{"compound": "La2SiCl2", "space_group": "No. 164", "method": "r²SCAN+rVV10", "V/N [Å³ per atom]": 28.9}